First-principles data

* KLiMgO2 in C2/m: HSE06 lattice constant a 10.82 Å, lattice constant b 3.352 Å, lattice constant c 8.276 Å, density 2.613 g/cm³, mean distance to the nearest neighbour 2.129 Å, β of the conventional cell 119.9 °
* ordered Cd0.25Hg0.25Zn0.5S in #8, P = 2 GPa: HSE06 lattice constant a 14.61 Å, lattice constant b 3.946 Å, lattice constant c 6.897 Å, density 5.380 g/cm³, mean distance to the nearest neighbour 2.381 Å, shortest distance from Hg to its first shell of neighbours 2.513 Å